First-principles data

PET-OMat-S (machine-learned potential) gives Bi₃Mg₄Cs in P4/mmm, tetragonal (remark: without LO-TO splitting) an ω_max(Γ) of 236 cm^-1. DFT (r2SCAN) predicts that WMg₄Te₃O₁₆ in C2, monoclinic has an electron effective mass m* of 0.57 m_0. DFT-PBEsol gives Sr3MoO6 in C2/m (-2.25% uniaxial strain along [010]) a strain energy per atom of 2.939 meV/atom and a uniaxial normal stress (compression negative) of -2.755 GPa. DFT-PBEsol gives Co₃Pu in R-3m, rhombohedral (remark: doubtful) a net spin moment of 0.4 Bohr magnetons per atom. PBEsol+U+SOC gives ZrPr₂O₂ in I4/mmm, tetragonal a largest local spin magnetic moment μ_spin of 1.828 Bohr magnetons and a highest atom-resolved orbital moment mL in absolute value of 1.065 Bohr magnetons. BEEF-vdW gives CdPb4Se3Te2 in Cm a formation energy per atom of -0.5 eV atom⁻¹. AK13 predicts that ordered Mg₀.₂₅Zn₀.₇₅Se₀.₂₅Te₀.₇₅ in P3m1, trigonal (on the lattice of MgCd3SeTe3) has an electron effective mass m* of 0.24 m_0. r2SCAN+rVV10 gives AuInSnTe4 in I-4 an electron effective mass m* of 0.07 m_0. DFT (r2SCAN) predicts that ScCsTe₂ in P6₃/mmc, hexagonal has a Debye temperature derived from elastic moduli of 193.6 K. DFT-PBEsol gives BiY₂Te in Fd-3m, cubic a density of states N(E) averaged over approximately EF ± 0.4 eV of 0.413 states/eV per atom. GW (G₀W₀@HSE06) gives Ga3AlPAs3 in Pmm2 a calculated Eg of 2.1 eV. MGGAC gives ZnRhCa₂O₆ in C2/m, monoclinic (at 10 GPa) (remark: doubtful: the gap is so narrow that the bands may be crossed or inverted) a calculated Eg of 0.1 eV. evGW0@PBEsol gives AuCsS₂O₈ in P-1, triclinic (on the lattice of RbAuS2O8) a calculated Eg of 5.0 eV. DFT-PBEsol predicts that CdMnSrP in P4/nmm, tetragonal has a mean atomic volume of 21 Å³/atom. rVV10 gives C₃H₅NSe₂ in P-1, triclinic (remark: doubtful) an electron effective mass m* of 1.62 m_0. SCAN+rVV10 gives C5OsSe5 in C2/c an electron effective mass m* of 1.93 m_0. DFT (r2SCAN) predicts that a sheet of ordered GeSe₀.₅Te₀.₅ (+1.5% biaxial strain in its plane) (remark: doubtful: it relaxed to a cell whose proportions differ from the given one's by over 8%) has an ionization potential (IP) of 4.7 eV. EAM (force field) gives Cu₄Pd₅ in I4/mmm, tetragonal (+2% biaxial strain in the (100) plane) a mean atomic volume of 14 Å³/atom. SevenNet-l3i5 (machine-learned potential) predicts that Nb₂TaSi₃Ge₃ in C2, monoclinic has a formation energy per atom of -0.4 eV atom⁻¹. DFT-PBEsol predicts that double perovskite OsCuBa₂O₆ (-4.5% biaxial strain in the (001) plane, other dimensions held) (remark: doubtful) has a strain energy per atom of 57.60 meV/atom. AM05 gives PbPd₅As in P4/mmm, tetragonal (-2.4% biaxial strain in the (001) plane, other dimensions held) (remark: doubtful) a density of states N(E) averaged over approximately EF ± 0.2 eV of 0.381 states/eV per atom. r2SCAN+D3(BJ) gives C₂I₄O₂Pt₂ in C2/c, monoclinic (remark: doubtful) an orientationally averaged effective hole mass (harmonic average) of 1.900 m_0. HSE06+D3(BJ) predicts that UO2Br in Cmcm (+0.8% uniaxial strain along [100]) has a calculated Eg of 2.4 eV. optB88-vdW gives CO₂ in P4₂/mnm, tetragonal an electron effective mass m* of 0.74 m_0.